First-principles data

ZnNi<sub>2</sub>O<sub>4</sub> spinel, magnetic ordering: ferromagnetic / PBEsol / density of electronic states g(E) within roughly 0.4 eV on either side of the Fermi level: 0.560 states/eV per atom / spin polarization ratio near the Fermi energy: 77.13 % / maximum spin magnetic moment on a single atom: 0.744 μB
lead tungsten sulfide (PbWS<sub>4</sub>) (#88) / PBEsol / bulk modulus K: 41 GPa
MoN (C2/m) / PET-OMAD-S (machine-learned potential) (remark: doubtful: it includes the strain energy of another functional's geometry) / formation energy: -0.35 eV atom⁻¹; vs experiment: MoN (phase not stated): formation enthalpy = -70 kJ/mol
tin silicide (SnSi<sub>2</sub>) (#156) / PBE / density of electronic states g(E) within roughly 0.4 eV on either side of the Fermi level: 0.164 states/eV per atom
ordered SnZr<sub>0.5</sub>Hf<sub>0.5</sub>O<sub>3</sub> (#25) / optB88-vdW / mean atomic volume: 14.6 Å^3/atom
fluorite TiO<sub>2</sub> (#225) / Buckingham (force field) / ΔE relative to the rutile structure: 193.7 meV atom⁻¹
Lu1 Nb1 O8 Ta1 Y1 (#3) / PBEsol / electron effective mass m*: 2.71 m_0
S4 Se2 Sn3 (#8) / HSE06+D3(BJ) / calculated electronic band gap: 1.64 eV
ordered W<sub>0.5</sub>Mo<sub>0.5</sub>S<sub>0.5</sub>Se<sub>1.5</sub> (#8), -0.8% biaxial strain parallel to (100) / PBE+D3(BJ) / maximum first-shell bond length around molybdenum: 2.532 Å / strain perpendicular to the (100) plane: 0.317 %
ordered Ga<sub>1.5</sub>Al<sub>0.5</sub>NP (#35), +1.2% biaxial strain parallel to (001) / PBEsol / mean atomic volume: 15.4 Å^3/atom
Sr2ZrFeO6 (Fm-3m), -0.8% uniaxial strain along [110] / PBE / mean atomic volume: 12.4 Å^3/atom
orthorhombic Hf₂MoTiO₈ (Pmm2, no. 25) / LDA / maximum spin magnetic moment on a single atom: 1.502 μB
In3GaO6 (R-3), R-3 order with 12% unlike pairs / r2SCAN+D3(BJ)-ATM / mean atomic volume: 11.9 Å^3/atom
gallium arsenide (GaAs), uniaxially strained by +0.8% along [110] / LDA / total energy per atom referenced to zero strain: 0.515 meV atom⁻¹ / applied uniaxial stress (σ > 0 for tension): 0.926 GPa
ordered RbCl<sub>0.8</sub>I<sub>0.2</sub> (#123) / PBE (remark: without LO-TO splitting) / ω<sub>max</sub>(Γ): 155 cm-1
2H-CuInO<sub>2</sub>, uniaxially strained by +3% along [0001] / mBJ / electron effective mass m*: 0.55 m_0
ordered Rb<sub>0.5</sub>Li<sub>0.5</sub>Ta<sub>0.5</sub>Nb<sub>0.5</sub>O<sub>3</sub> (#160) / r2SCAN / formation energy: -2.75 eV atom⁻¹
Ag3In4 (I4/mmm), +1.5% biaxial strain in the (001) plane / LDA / calculated electronic band gap: 0.00 eV
HfNb2CN2 (P3m1), +3% biaxial strain in the (0001) plane / BLYP / density of electronic states g(E) within roughly 0.2 eV on either side of the Fermi level: 0.459 states/eV per atom / total energy per atom referenced to zero strain: 24.75 meV atom⁻¹ / mean in-plane stress σ<sub>∥</sub> (positive = tensile): 10.90 GPa
rock-salt TiN (Fm-3m), -1.5% biaxial strain in the (110) plane / GFN1-xTB (tight binding) (remark: without LO-TO splitting) / ω<sub>max</sub>(Γ): 323 cm-1
copper chromium sulfide (CuCrS<sub>2</sub>) (#164) / PET-OMat-S (machine-learned potential) / formation energy: -0.45 eV atom⁻¹
ordered Si<sub>0.5</sub>Ge<sub>0.5</sub>C<sub>7</sub> (#44), +1.5% biaxial strain parallel to (001) / PBE / maximum first-shell bond length around carbon: 1.812 Å / strain perpendicular to the (001) plane: -0.525 %
antifluorite Mg<sub>2</sub>Ge / HSE03 / calculated direct gap E<sub>g</sub>,dir: 1.626 eV; vs experiment: smallest direct gap = 1.64 eV (antifluorite, E0 transition at k = 0, tentative assignment, electroreflectance)
yttrium gallium aluminum nitride (YGaAlN<sub>3</sub>) (#8) / PET-OMat-S (machine-learned potential) / bulk modulus K: 154 GPa